First-principles data

O adatom on freestanding monolayer 2H-MoS2 under 4% biaxial tensile strain | DFT-HSE06 (remark: such sites, shapes and spins missed their lab check) | M_tot (spin only, q = 0): 0.0 μB | O–S bond length to the nearest neighbor (q = 0): 1.46 Å | vertical distance of O above the outermost atomic plane, charge 0: 1.36 Å | q_Bader(O), charge state 0: -1.25 e
amorphous HfF4, reaction Hf(acac)* + F* + Hacac(g) → Hf(acac)2* + HF(g) at a top Hf atom (originally bonded to 6 F), 1.39 nm² surface cell | HSE06-D3(BJ)//r2SCAN+rVV10 (remark: not checked against measurements; a state may be metastable; one site of one small amorphous model) | ΔE of ligand uptake: -0.22 eV